Simulation summary

HISS predicts that In2AlAs3 (space group #186) has a theoretical band gap of 1.35 eV.
HSE06 hybrid DFT gives a (100)-oriented CdHgSSe surface (space group #31) (thickness t = 8.5 Å) a theoretical band gap of 2.03 eV.
HISS predicts that a (10-10) film of Mg3Y3Zn2Al (about 13 Å thick (on the ordered crystal's own axes)) has a theoretical band gap of 0.00 eV.
r2SCAN meta-GGA gives a (110)-oriented CdHg2Te3 surface (space group #22) (thickness t = 6.0 Å) a theoretical band gap of 1.23 eV.
HSE06 hybrid DFT gives a (11-20)-oriented Sr2LaRh surface (space group #160) (thickness t = 4.1 Å) a theoretical band gap of 0.00 eV.
DFT (PBEsol) predicts that a (100)-oriented NbW2 surface (space group #65) (thickness t = 6.4 Å) has a theoretical band gap of 0.00 eV.
HISS predicts that a (010)-oriented CrPt5 surface (space group #65) (thickness t = 17.5 Å) has a theoretical band gap of 0.00 eV.
HSE06 hybrid DFT predicts that NiAgZn4 (space group #12) has a theoretical band gap of 0.00 eV.
HSE06 hybrid DFT gives a (010) slab of Fe2P2O7 (approximately 12 Å thick, with Sn on the outermost Fe sites) a theoretical band gap of 3.28 eV.
HSE06 hybrid DFT gives the (100) surface of Ag3PTe4 (space group Pmn21) (4.3 Å film) a theoretical band gap of 1.21 eV.
OFR2 gives a (010)-oriented Ir3Zn2Ga surface (space group #65) (thickness t = 12.7 Å) a theoretical band gap of 0.00 eV.
HSE06 hybrid DFT gives a (100) slab of Zr2Ge (approximately 8 Å thick, with Sn on the outermost Ge sites) a theoretical band gap of 0.00 eV.